{"formula": "WCo7", "sg": "P-6m2", "case": "Co self-interstitial (Co_i)", "xc": "DFT (r2SCAN)", "change of the cell's net moment with one Co atom added [μB]": 14.31}
{"formula": "Hg3BeSe4", "sg": "I-42m", "case": "interstitial Co", "xc": "r2SCAN+rVV10", "change of the cell's net moment with one Co atom added [μB]": 2.87}